The (0001) face of AISe (AgInSe2) (space group #156) (top layer Ag, then Se) was studied in r2SCAN+rVV10, where its work function equals 4.18 eV.
Within r2SCAN meta-GGA, Mn3Ge5(103) surface (space group #118) (top layer half a layer of Ge, then Ge, Ge and Mn3Ge) is found to have a work function of 4.52 eV.
Within r2SCAN meta-GGA, Fe3NiN(111) surface (space group #221) (top layer half a layer of N, then Fe3Ni) is found to have a surface energy of 1.99 J/m².
Within r2SCAN with HSE06 band edges, C incorporated on the O sublattice in calcite-type scandium orthoborate is found to have a transition level above valence band (-1/-2) of 4.52 eV and a transition level below conduction band (-1/-2) of 1.78 eV.
Ga on Ti's site in rutile TiO2 (space group P42/mnm) was studied in r2SCAN with HSE06 band edges, where its unpaired electrons (charge +1) equals 0.00, its unpaired electrons (charge 0) equals 1 and its unpaired electrons (charge -1) equals 0.00.
A Te vacancy in Bi4GeTe7 (space group #164) (defect at 2d (1/3, 2/3, 0.65), optimal synthesis conditions for its formation) was studied in r2SCAN+rVV10 with HSE06 band edges (remark: further charges may be stable), where its formation energy with Fermi level at valence band top (charge 0) equals 1.51 eV, its formation energy with Fermi level at valence band top (charge -1) equals 2.29 eV and its formation energy with Fermi level at valence band top (charge -2) equals 2.89 eV.
Within r2SCAN meta-GGA, Cu2ZnO4(311) surface (space group #227) (top layer Cu, then 3 O) is found to have a work function of 6.05 eV.
Within r2SCAN meta-GGA, the (110) surface of Cu2HgSiTeS3 (space group Cm) (ending in half a plane of Hg over Te and, on the other side, ending in half a plane of Hg over S) is found to have a mean surface energy of 0.32 J/m² and a mean tensile surface stress averaged over directions of 0.5 N/m.
A Si vacancy in AgAlSiSe4 (space group #82) was studied in HSE06 hybrid DFT (remark: further charges may be stable), where its transition level above valence band (+2/+1) equals 0.76 eV, its transition level below conduction band (+2/+1) equals 2.18 eV, its transition level above valence band (+1/0) equals 0.78 eV, its transition level below conduction band (+1/0) equals 2.15 eV, its transition level above valence band (0/-1) equals 1.48 eV and its transition level below conduction band (0/-1) equals 1.46 eV.
O incorporated on the As sublattice in Ga4Sb3As (space group #121) (growth conditions giving the lowest defect formation energy) was studied in r2SCAN+rVV10 with HSE06 band edges, where its formation energy with Fermi level at valence band top (charge -1) equals 2.70 eV, its formation energy with Fermi level at valence band top (charge -2) equals 3.90 eV and its formation energy with Fermi level at valence band top (charge -3) equals 5.14 eV.
An Ag vacancy in silver tetrafluoroaurate (AgAuF4) (space group #140) (growth conditions giving the lowest defect formation energy) was studied in r2SCAN with HSE06 band edges (remark: further charges may be stable), where its formation energy with Fermi level at valence band top (charge 0) equals 0.37 eV and its formation energy with Fermi level at valence band top (charge -1) equals 1.05 eV.
A S vacancy in 2H-tungsten(IV) sulfide (space group #194) was studied in r2SCAN+rVV10 with HSE06 band edges, where its transition level above valence band (0/-1) equals 1.23 eV and its transition level below conduction band (0/-1) equals 0.43 eV.
Within r2SCAN meta-GGA, a neutral Mg vacancy in CaMgGeO4 (space group #62) (Mg-rich) is found to have a formation energy of 9.85 eV.
Within HSE06 hybrid DFT, La incorporated on the Hf sublattice paired with Y incorporated on the Hf sublattice in hafnon (hafnium(IV) silicate) is found to have a binding energy (positive if they attract) (Fermi level at mid-gap) of -0.31 eV, a binding energy (positive if they attract) (Fermi level at the conduction band's bottom) of -0.31 eV and a binding energy (positive if they attract) (between neutral defects) of 0.22 eV.
half-Heusler YAuSn(100) surface (top layer half a layer of Au, then YSn) was studied in r2SCAN meta-GGA, where its work function equals 3.70 eV.
Within r2SCAN meta-GGA, BiMg2VO6(010) surface (space group #63) (top layer half a layer of O, then BiMg2) is found to have an empty surface states below conduction bottom of 1.75 eV and a tensile surface stress averaged over directions of -0.7 N/m.
Within r2SCAN+rVV10, Ag2Ga2Te3Se(11-1) surface (space group #5) (top layer Te, then AgGa and, on the other side, top layer AgTe, then GaTe) is found to have a mean surface energy of 0.41 J/m² and a mean tensile surface stress averaged over directions of 0.7 N/m.
YCu4Al8(110) surface (space group #139) (top layer YCu2, then 2 Al and, on the other side, top layer 2 Al, then 2 Al and 2 Cu) was studied in r2SCAN meta-GGA, where its mean surface energy equals 1.47 J/m² and its mean tensile surface stress averaged over directions equals 1.7 N/m.
Within r2SCAN+U, the (110) face of dipotassium manganese tetrafluoride (K2MnF4) (space group #139) (top layer half a layer of F, then K2MnF2) is found to have a moment within spheres of topmost atoms (Mn) of 4.08 μB.
Within HSE06 hybrid DFT, Al incorporated on the Hf sublattice paired with La incorporated on the Zr sublattice in hafnium zirconate (HfZrO4) (space group #7) (compositionally ordered alloy) (remark: the host may rearrange around Al_Hf–La_Zr(+1); a lower state of Al_Hf–La_Zr(+1) may be missing; Al_Hf–La_Zr can rearrange into a lower defect; shallow levels aren't counted) is found to have a highest stable charge of 1 e.
Sc2Hf3N4(10-10) surface (space group #164) (top layer ScHfN, then HfN2) was studied in r2SCAN meta-GGA, where its tensile surface stress averaged over directions equals 0.2 N/m.
The Pb self-interstitial in lead(II) titanate (PbTiO3) (space group #15) was studied in r2SCAN with HSE06 band edges (remark: further charges may be stable), where its transition level above valence band (+2/+1) equals 2.30 eV, its transition level below conduction band (+2/+1) equals 1.56 eV, its transition level above valence band (+1/0) equals 2.77 eV, its transition level below conduction band (+1/0) equals 1.08 eV, its transition level above valence band (0/-2) equals 3.12 eV and its transition level below conduction band (0/-2) equals 0.73 eV.
Within r2SCAN+rVV10 with HSE06 band edges, Se incorporated on the I sublattice in hafnium iodide (HfI4) (space group #15) (Wyckoff position 8f (0.06, 0.12, 0.62), at the chemical potential limit most favorable to the defect) is found to have a formation energy with Fermi level at valence band top (charge +1) of 1.36 eV, a formation energy with Fermi level at valence band top (charge 0) of 1.84 eV and a formation energy with Fermi level at valence band top (charge -1) of 2.66 eV.
Mg on Ga's site in defect chalcopyrite ZnGa2Se4 (space group I-4) (site 2c at 0 0.5 0.25, in the growth that favours it most) was studied in r2SCAN with HSE06 band edges (remark: further charges may be stable), where its formation energy with Fermi level at valence band top (charge 0) equals 1.11 eV and its formation energy with Fermi level at valence band top (charge -1) equals 1.63 eV.
Within r2SCAN+rVV10 with HSE06 band edges, Er incorporated on the Pb sublattice in B1 lead monoselenide (growth conditions giving the lowest defect formation energy) (remark: further charges may be stable) is found to have a formation energy with Fermi level in mid gap of -0.32 eV.
Be on B's site in ZnTi(BO3)2 (space group P21/c) was studied in r2SCAN with HSE06 band edges, where its zero phonon line (electron capture at charge 0) equals 3.35 eV, its relaxation energy (electron capture at charge 0) equals 1.27 eV, its mean phonon energy (electron capture at charge 0) equals 69 meV, its lower bound on the Huang Rhys factor (electron capture at charge 0) equals 18.4, its classical barrier to nonradiative capture (electron capture at charge 0) equals 0.85 eV and its emission peak if radiative (electron capture at charge 0) equals 2.08 eV.
C incorporated on the P sublattice in Cs2RbInP2 (space group #72) was studied in r2SCAN+rVV10 with HSE06 band edges, where its transition level above valence band (+2/+1) equals 0.38 eV, its transition level below conduction band (+2/+1) equals 1.17 eV, its transition level above valence band (+1/0) equals 0.73 eV and its transition level below conduction band (+1/0) equals 0.83 eV.
Within r2SCAN with HSE06 band edges, Sr on Ba's site in Ba3(PO4)2 (space group R-3m) (site 3a at 0 0 0, in the growth that favours it most) (remark: further charges may be stable) is found to have a formation energy with Fermi level at valence band top (charge 0) of 0.03 eV, a formation energy with Fermi level at valence band top (charge -1) of 7.24 eV and a formation energy with Fermi level at valence band top (charge -2) of 14.83 eV.
A Se vacancy in TlCuThSe3 (space group #63) (frac. coords [0, 0.37, 0.57], Wyckoff symbol 8f) was studied in r2SCAN+rVV10 with HSE06 band edges (remark: further charges may be stable), where its zero phonon line (hole capture at charge 0) equals 1.18 eV, its relaxation energy (hole capture at charge 0) equals 0.58 eV, its mean phonon energy (hole capture at charge 0) equals 13 meV, its lower bound on the Huang Rhys factor (hole capture at charge 0) equals 45.4, its classical barrier to nonradiative capture (hole capture at charge 0) equals 0.16 eV and its emission peak if radiative (hole capture at charge 0) equals 0.61 eV.
Within r2SCAN meta-GGA, Sr3W2N6(103) surface (space group #139) (top layer Sr, then 2 N) is found to have an outer atoms move out from slab middle (Sr) of -0.16 Å.
Within r2SCAN with HSE06 band edges, antisite Y on the Cu sublattice in Y3CuSiS7 (space group #173) (growth conditions giving the lowest defect formation energy) (remark: further charges may be stable) is found to have a formation energy with Fermi level at valence band top (charge +2) of -0.82 eV.
Within r2SCAN+rVV10 with HSE06 band edges, Zr incorporated on the Pr sublattice in NaPrTe2 (space group #227) (remark: further charges may be stable) is found to have a zero phonon line (hole capture at charge 0) of 1.36 eV, a relaxation energy (hole capture at charge 0) of 0.23 eV, a mean phonon energy (hole capture at charge 0) of 16 meV, a lower bound on the Huang Rhys factor (hole capture at charge 0) of 14.1, a classical barrier to nonradiative capture (hole capture at charge 0) of 1.42 eV and an emission peak if radiative (hole capture at charge 0) of 1.13 eV.